Simulation summary

We ran r²SCAN on a dilute Cu solute in Zr₆Ga₂C in P2₁/c, #14 and found that its enthalpy of solution of Cu is -0.11 eV, its solution energy of Cu referenced to its chemical potential at saturation is 0.27 eV, its volume change per Cu solute atom is -2.5 Å³ and its ΔH_sol(saturation) − ΔH_sol(elemental reference) is 0.38 eV. When BaAs₂ in Pc, #7 is calculated with a search for surface states (r²SCAN) (remark: may differ on a face or cut of like energy), the computed energy depth to which empty surface states extend into the bandgap is 0.00 eV, the computed extent of occupied surface states into the band gap is 0.05 eV and the computed total extent of surface states into the band gap is 0.05 eV. We ran r²SCAN on the (01-1) surface of Bi25GaO39 in P1 and found that its surface energy γ is 0.57 J/m^2. We ran r²SCAN on Nb₅Ru in Cmmm, #65 and found that its G is 62 GPa and its Young's modulus (Y) is 168 GPa. We ran the study of a defect in HSE06 (with r²SCAN's lattice and size correction) on a Nb interstitial in Li₂TaNbO₆ in R3, #146 and found that its EC − ED (HSE06) is 0.78 eV, its defect acceptor ionization energy EA − EV calculated with HSE06 is 4.37 eV and its HSE06 energy separation between the deepest defect level and the nearest band edge is 1.63 eV. When ordered AlSb₀.₅P₀.₅ in P4̄m2, #115 is calculated with r²SCAN, the volume is 24.6 Å³ per atom. When LiTiVO4 in P4322 is calculated with r²SCAN+U, the G is 73 GPa and the Young's modulus (Y) is 185 GPa. We ran r²SCAN+rVV10 on Ge₂SiSe₆ in I4̄2d, #122 and found that its shallow-acceptor binding energy (hydrogenic effective-mass model) is 104.0 meV, its effective Bohr radius of a hydrogenic acceptor is 7.6 Å, its hydrogenic donor binding energy is 181.4 meV, its aB* of a hydrogen-like donor is 4.4 Å and its static relative permittivity εr screening a point charge is 9.2. When a (101̄1) slab of Pd₃Se₂ in R32, #155 is calculated with r²SCAN (remark: on (10−11), next to Pd), the r2SCAN H₂O* dissociation barrier is 1.78 eV, the dissociative adsorption barrier of gas-phase H₂O (r2SCAN) is 1.39 eV, the r²SCAN co-adsorption energy of adjacent H₂O fragments is 1.33 eV and the transition-state energy ETS for dissociative adsorption of H₂O (r²SCAN) is 1.386 eV. When Fe7Rh in Im-3m is calculated with r²SCAN, the volume is 12.2 Å³ per atom. We ran r²SCAN on HgGa₂O₄ in Fd3̄m, #227 and found that its incompressibility is 176 GPa. We ran r²SCAN+U on tetragonal perovskite potassium trifluorochromate(II) and found that its calculated density is 3.35 g/cc and its energy above the convex hull of competing phases is 46 meV per atom. We ran r²SCAN on the (11-20) surface of Y2In in P63/mmc and found that its work function φ is 3.39 eV. When CaTi₃O₇ in Pnma, #62 is calculated with r²SCAN+U (on a learned potential's structures, which DFT didn't relax again where its forces were small, with any size correction from that potential's own relaxations), the copper interstitial migration energy along the most favorable pathway is 0.465 eV. When a (001) slab of Cr₂Rh₃ in Cmcm, #63 is calculated with r²SCAN+rVV10, the work function φ is 4.69 eV. When NaRuOBr₄ in C2/m, #12 is calculated with r²SCAN+rVV10 (remark: the magnetic order is undecided), the maximum local magnetic moment is 0.28 μB, the magnetic polarization J is 0.00 T, the Fermi-level spin polarization magnitude is 0.00 % and the energetic preference for ferromagnetism over the lowest-lying alternative ordering is -2 meV per magnetic atom.